Formula  Symmetry  System  Method  Remark  Result
ZrN  Fm-3m  random substitution of nitrogen by chlorine, 24% of N sites, equivalent to 12.0 per 100 total lattice sites  PBEsol  -  Fermi-level DOS per atom 0.39 states/(eV atom)
CoAl  Pm-3m  isolated [100] nanowire with a diameter of 1.27 nm, made, 32-atom Al<sub>16</sub>Co<sub>16</sub> repeat unit  PBEsol  -  Fermi-level DOS per atom 0.612 states/(eV atom)
Ag  Fm-3m  free-standing 1.19 nm thick (111) film, 5 atomic layers  PBEsol on rescaled r²SCAN geometries  -  Fermi-level DOS per atom 0.277 states/(eV atom)
Cu  Fm-3m  unsupported (100) film with a thickness of 1.79 nm, made, thickness of 10 atomic planes  r²SCAN  -  Fermi-level DOS per atom 0.288 states/(eV atom)
CuAl<sub>2</sub>  I4/mcm  isolated [100] nanowire with a diameter of 0.8 nm, made, 21-atom Al<sub>14</sub>Cu<sub>7</sub> repeat unit  PBEsol on rescaled r²SCAN geometries  -  Fermi-level DOS per atom 0.350 states/(eV atom)
IrAl  Pm-3m  antisite mixing between the sublattices, S<sub>LRO</sub> = 0.51, versus 1 for the ordered crystal and 0 for random site occupancy  PBEsol  the lattice partly rebuilt itself on relaxing; a cell changed shape, which a film might not allow; not fully relaxed  Fermi-level DOS per atom 0.42 states/(eV atom); excess energy per atom over the defect-free crystal 0.370 eV atom⁻¹
NiAl  Pm-3m  free-standing 0.74 nm thick (111) film, 9 atomic layers, both faces Al-terminated, with 7.1 N atoms/nm² adsorbed in an ordered layer on the top face  RPBE on rescaled r²SCAN geometries  -  density of states at the Fermi energy per conductor atom 0.799 states/(eV atom)
Ta  Im-3m  isolated [100] nanowire with a diameter of 1.32 nm, made, 25 atoms/cell  PBEsol + non-self-consistent spin-orbit coupling on rescaled r²SCAN geometries  functionals differ widely on its moments  Fermi-level DOS per atom 1.49 states/(eV atom)
NiSi  Pnma  unsupported (010) film with a thickness of 1.17 nm, made, 7 atomic planes, ordered array of 3.5 N adatoms per nm² on the upper surface  r²SCAN  -  density of states at the Fermi energy per conductor atom 0.261 states/(eV atom)
CoSi  P213  free-standing 1.1 nm thick (100) film, 20 atomic layers, both faces Co/Si-terminated and cut 1.32 Å above the next Co/Si layer  r²SCAN  magnetic here, unlike the bulk, perhaps spuriously; functionals differ widely on its moments  Fermi-level DOS per atom 0.283 states/(eV atom)
Al<sub>3</sub>Sc  Pm-3m  unsupported (111) film with a thickness of 1.18 nm, made, thickness of 5 atomic planes  PBEsol on rescaled r²SCAN geometries  -  Fermi-level DOS per atom 0.366 states/(eV atom)
TaN  Fm-3m  random substitution of nitrogen by hydrogen, 12% of N sites, equivalent to 5.8 per 100 total lattice sites  PBEsol  the perfect host distorts too  Fermi-level DOS per atom 0.31 states/(eV atom)